- ordered Cs1.5K1.5P (No. 166): DFT (r2SCAN) density ρ 2.436 g/cc, average nearest-neighbor distance 3.379 Å, unit cell dimension a 7.094 Å, unit cell dimension c 27.12 Å, P-site bond length averaged over the 4 nearest neighbours 3.237 Å
- Ba4Au2AsP (P2/m): PET-OMat-S+D3(BJ) (machine-learned potential) average volume per atom 36.7 A^3/atom
- trigonal lithium metaniobate: G0W0+BSE lowest direct exciton binding energy 0.629 eV, optical gap (lowest bright exciton) 4.649 eV, n(589 nm) with excitonic effects 2.368 [experiment: refractive index = 2.23]
- BiSb3Te6 (No. 5): DFT (PBEsol) (remark: doubtful: the k-mesh, or the interpolation on it, may be too coarse) unit cell dimension a 7.425 Å, b-axis length 22.39 Å, unit cell dimension c 4.433 Å
- TiMo2Si3Ge3 (No. 5), uniaxially strained by +2.4% along [010]: DFT (r2SCAN) average volume per atom 14.6 A^3/atom
- Co2PtNiSi2 (No. 115): DFT (PBEsol) bulk modulus 209 GPa
- Ge2Bi2S5 (P-3m1): rev-vdW-DF2 average volume per atom 23.4 A^3/atom
- In2Sn7 (P-31m): PBEsol+D3(BJ) (remark: doubtful: it includes the strain energy of another functional's geometry) formation energy -0.04 eV/atom
- Zr2Au4Cd3 (No. 12): r²SCAN+SOC density of states within about 0.2 eV of the Fermi energy 0.408 states/eV per atom
- Ag2SnS2Te (Cmc21): TPSSh calculated minimum direct energy gap 1.000 eV
- Rb2SrF2I2 (No. 139): DFT (PBEsol) bulk modulus 19 GPa
- ordered Mg0.375Cd0.25Zn0.375Se (No. 8), P = 12 GPa: DFT (PBEsol) unit cell dimension a 26.96 Å, b-axis length 3.896 Å, unit cell dimension c 6.780 Å, density ρ 5.423 g/cc, average nearest-neighbor distance 2.379 Å, Se-site bond length averaged over the 4 nearest neighbours 2.414 Å